DFT results

BiIn2Sb in P-4m2, No. 115 by r2SCAN+rVV10 => sunlight absorbed by an opaque piece 57 %, daylight through a 10 nm film 35 %, width of hyperbolic range 0.00 eV, mean interband ε2 from 800 to 2500 nm 10